{"compound": "tetragonal Ca2Pt3AuGe4", "space_group": "P-4m2, tetragonal", "system": "neutral Au self-interstitial, simulation box of 30 atoms", "method": "r2SCAN", "maximum change in position of a host atom [angstrom]": 0.504}
{"compound": "tetragonal Mg2Ir5AlB2", "space_group": "P4/mbm, tetragonal", "system": "neutral C interstitial, simulation box of 40 atoms", "method": "r2SCAN", "maximum change in position of a host atom [angstrom]": 0.401}
{"compound": "orthorhombic Cd2Zn3S3Se2", "space_group": "Imm2, orthorhombic", "system": "neutral S self-interstitial, simulation box of 30 atoms", "method": "PBEsol", "maximum change in position of a host atom [angstrom]": 1.245}
{"compound": "hexagonal Ti2In", "space_group": "P63/mmc, hexagonal", "system": "neutral C interstitial, simulation box of 36 atoms", "method": "r2SCAN", "remark": "doubtful: the cell, or its vacuum, may be too small for this result", "maximum change in position of a host atom [angstrom]": 1.307}
{"compound": "monoclinic silver antimonate", "space_group": "C2/m, monoclinic", "system": "neutral H interstitial, simulation box of 30 atoms", "method": "r2SCAN", "maximum change in position of a host atom [angstrom]": 0.376}
{"compound": "rhombohedral ordered Mg0.25Zn0.75Rh", "space_group": "R-3m, rhombohedral", "system": "neutral antisite Rh on the Mg sublattice, simulation box of 32 atoms", "method": "r2SCAN", "maximum change in position of a host atom [angstrom]": 0.042}
{"compound": "tetragonal LaFeSi3", "space_group": "I4mm, tetragonal", "system": "neutral Fe self-interstitial, simulation box of 25 atoms", "method": "r2SCAN", "maximum change in position of a host atom [angstrom]": 0.345}
{"compound": "tetragonal Cr8Rh", "space_group": "I4/mmm, tetragonal", "system": "neutral N interstitial, simulation box of 27 atoms", "method": "r2SCAN", "maximum change in position of a host atom [angstrom]": 0.480}
{"compound": "Be2CdZn2Se5", "space_group": "R3m", "system": "neutral Be interstitial, 40-atom cell", "method": "HSE06", "maximum change in position of a host atom [angstrom]": 1.670}
{"compound": "rhombohedral Mg6Ga5N", "space_group": "R-3c, rhombohedral", "system": "neutral Mg self-interstitial, simulation box of 24 atoms", "method": "r2SCAN", "maximum change in position of a host atom [angstrom]": 2.502}
{"compound": "trigonal MgTa3Fe8", "space_group": "P3m1, trigonal", "system": "neutral Fe vacancy (site 2 of 4), simulation box of 36 atoms", "method": "r2SCAN", "maximum change in position of a host atom [angstrom]": 0.106}
{"compound": "RbAg2FeV2O8", "space_group": "P-3", "system": "neutral Fe interstitial, 42-atom cell", "method": "r2SCAN", "remark": "not the ground state", "maximum change in position of a host atom [angstrom]": 0.900}
{"compound": "Hf2Se3Te", "space_group": "C2/m", "system": "neutral O interstitial, 24-atom cell", "method": "r²SCAN+D3(BJ)", "maximum change in position of a host atom [angstrom]": 0.951}
{"compound": "hexagonal Y3O", "space_group": "P6322, hexagonal", "system": "neutral C interstitial, simulation box of 24 atoms", "method": "r2SCAN", "maximum change in position of a host atom [angstrom]": 0.107}
{"compound": "tetragonal ordered CdS0.5Te0.5", "space_group": "I-42d, tetragonal", "system": "neutral Cd self-interstitial, simulation box of 40 atoms", "method": "HSE06", "maximum change in position of a host atom [angstrom]": 0.300}
{"compound": "orthorhombic Mo3ReS6Te2", "space_group": "Pmm2, orthorhombic", "system": "neutral Te self-interstitial, simulation box of 24 atoms", "method": "r²SCAN+D3(BJ)", "maximum change in position of a host atom [angstrom]": 2.863}
{"compound": "Ba2FeBiO6", "space_group": "I4/mmm", "system": "neutral O vacancy, 30-atom cell", "method": "r2SCAN", "remark": "not the ground state", "maximum change in position of a host atom [angstrom]": 0.232}
{"compound": "orthorhombic Sc2GaAl2N5", "space_group": "Imm2, orthorhombic", "system": "neutral Ga self-interstitial, simulation box of 50 atoms", "method": "r2SCAN", "maximum change in position of a host atom [angstrom]": 1.310}
{"compound": "monoclinic Si4CGe3", "space_group": "C2, monoclinic", "system": "neutral Cu interstitial, simulation box of 64 atoms", "method": "r2SCAN", "maximum change in position of a host atom [angstrom]": 0.123}
{"compound": "O3-sodium titanium disulfide", "space_group": "R-3m, rhombohedral", "system": "neutral H interstitial, simulation box of 28 atoms", "method": "r2SCAN", "maximum change in position of a host atom [angstrom]": 0.277}
{"compound": "trigonal MgCdHg2Se4", "space_group": "P3m1, trigonal", "system": "neutral O interstitial, simulation box of 32 atoms", "method": "r2SCAN", "maximum change in position of a host atom [angstrom]": 0.823}
{"compound": "monoclinic MnAt2", "space_group": "C2/m, monoclinic", "system": "neutral Cu interstitial, simulation box of 36 atoms", "method": "r²SCAN+rVV10", "maximum change in position of a host atom [angstrom]": 0.064}
{"compound": "hexagonal LaAgCuZn3", "space_group": "P-6m2, hexagonal", "system": "neutral He interstitial, simulation box of 36 atoms", "method": "r2SCAN", "maximum change in position of a host atom [angstrom]": 0.233}
{"compound": "MoRuIrO6", "space_group": "P3m1", "system": "neutral H interstitial, 36-atom cell", "method": "r2SCAN", "maximum change in position of a host atom [angstrom]": 0.489}